Computed values

We ran PBEsol on the neutral point defect v<sub>O</sub> (site 3 of 3) in a sheet of MnTeMoO<sub>6</sub> (36 atoms per supercell) (remark: doubtful) and found that its electron affinity χ is 4.89 eV.

We ran rVV10 on Mo2Re2S5Te2Se (Pm) and found that its volume per atom is 20.6 Å3/atom.

We ran PBEsol on the (010) facet of Sc<sub>4</sub>BBr<sub>3</sub>Cl<sub>2</sub> (C2/m) (5.4 Å slab) and found that its density of states N(E) averaged over approximately E<sub>F</sub> ± 0.2 eV is 0.714 states/eV per atom.

We ran r2SCAN+rVV10 on NiSc<sub>2</sub>Mg (P4/mmm) and found that its volume per atom is 19.3 Å3/atom.

We ran r²SCAN on the (100) facet of KHBr<sub>2</sub> (I4/mcm) (14.5 Å slab) and found that its theoretical direct gap E<sub>g</sub>,dir is 5.284 eV.

When CdV<sub>2</sub>Br<sub>6</sub> (C2/m) is calculated with HSE06+D3 (remark: not the ground state), the mean layer spacing is 6.367 Å.

When MoTa<sub>3</sub>Si<sub>2</sub>C<sub>6</sub> (P3m1) is calculated with HSE06, the density of states N(E) averaged over approximately E<sub>F</sub> ± 0.4 eV is 0.309 states/eV per atom.

When a neutral C interstitial in SrRh6Ge3Si (P-6m2) (33-atom cell) is calculated with mBEEF, the density of states N(E) averaged over approximately E<sub>F</sub> ± 0.4 eV is 0.371 states/eV per atom.

We ran LDA on the (101) surface of Pt4AgCu5 (P4/mmm) (10.8 Å film) and found that its density of states N(E) averaged over approximately E<sub>F</sub> ± 0.2 eV is 0.735 states/eV per atom.

When the point defect Ru<sub>Ti</sub> (site 1 of 2) in hexagonal barium metatitanate (P6<sub>3</sub>/mmc) (1 in every 6 substituted) is calculated with mBEEF, the total spin moment per cell is 2 μ_B and the highest spin magnetic moment among all atomic sites is 1.451 μ_B.

When CrNb<sub>3</sub> (Fm-3m) is calculated with LAK, the theoretical electronic band gap is 0.00 eV.

When the (11-20) surface of Sc5C (R-3m) (6.5 Å film) is calculated with r²SCAN, the WF is 3.03 eV.

We ran PBEsol on the (110) facet of Ga<sub>5</sub>CuCo<sub>4</sub> (P4/mmm) (8.0 Å slab) and found that its magnetic moment per atom is 0.03 μB per atom.

We ran r2SCAN+SOC on the (100) facet of BiInAg (Immm) (8.3 Å slab) and found that its WF is 4.03 eV.

When Sn<sub>2</sub>SiGeS<sub>4</sub>Se<sub>4</sub> (P1) is calculated with BEEF-vdW (remark: doubtful), the hole effective mass m<sub>h</sub>* harmonically averaged over directions is 0.599 m_0.

When ordered In<sub>0.5</sub>Al<sub>0.5</sub>Se (Pmn2<sub>1</sub>) is calculated with AM05, the hole effective mass m<sub>h</sub>* harmonically averaged over directions is 0.438 m_0.